First-principles data

Formula  Case  Theory  Remark  Result
AlH₃(N(CH₃)₃)* → AlH₃* + N(CH₃)₃* on Ru(0001) precovered with 9.8 O per nm²  slab area 1.02 × 10⁻¹⁴ cm² per cell  harmonic transition-state theory on RPBE//rev-vdW-DF2  it may split as it lands; the barrier may be too high, as the path starts above the reactants' lowest state; may be too fast, as any rise to the separated fragments isn't counted  lg(k_fwd/s⁻¹) at 200 °C -3.7; lg(k_fwd/s⁻¹) at 300 °C -0.7; lg(k_fwd/s⁻¹) at 400 °C 1.4
the reaction MoH2Cp2* → MoH2(cyclo[CCHCHCHCH])(Cp)* + H* on Si-terminated tetragonal MoSi2(112) precovered with 19.4 Mo per nm²  1.65 nm² cell  harmonic transition-state theory on rev-vdW-DF2  this method missed its lab check on clean surfaces' barriers; an adsorbate's ring lies on the surface, and has nearly left its metal; an adsorbed state may be short-lived; may be too fast, as any rise to the separated fragments isn't counted  lg(k_fwd/s⁻¹) at 200 °C 10.0; lg(k_fwd/s⁻¹) at 300 °C 10.4; lg(k_fwd/s⁻¹) at 400 °C 10.8
detachment of PF₃ from surface-bound Co(PF₃), with both PF₃ and Co staying adsorbed, on Co/Si-terminated CoSi₂(110)  -  harmonic transition-state theory on r2SCAN+rVV10//rev-vdW-DF2  the same calculation in rev-vdW-DF2 missed its lab check on barriers  lg(k_fwd/s⁻¹) at 200 °C 3.0; lg(k_fwd/s⁻¹) at 300 °C 4.7; lg(k_fwd/s⁻¹) at 400 °C 5.8; base-10 logarithm of the per-site reverse rate constant in s⁻¹ at 300 °C and unit coverages 3.8
*SiHBr₃ → *SiHBr₂ + *Br over W(110)  -  harmonic transition-state theory on optB88-vdW//rev-vdW-DF2  the same calculation in rev-vdW-DF2 missed its lab check on barriers; it probably has a faster way to split  lg(k_fwd/s⁻¹) at 200 °C 12.6; lg(k_fwd/s⁻¹) at 300 °C 12.6; lg(k_fwd/s⁻¹) at 400 °C 12.6; base-10 logarithm of the per-site reverse rate constant in s⁻¹ at 300 °C and unit coverages -12.1; log10 γ at 300 °C, γ = reaction probability per gas-surface collision 0.0